crystal & case & theory & remark & thermodynamically stable charge state for all Fermi levels in the gap of amorphous In₂O₃ [e] \\
\hline
V_O–2H complex near the interface of a-HfO₂ on a-In₂O₃ & depth in a-In₂O₃ = 1.3 Å, relative to interface 1 & HISS & one site in one model; shallow levels aren't counted; the passivant doesn't stay bonded at the defect; a nearby site is lower; a lower state of another sort isn't counted & 4 \\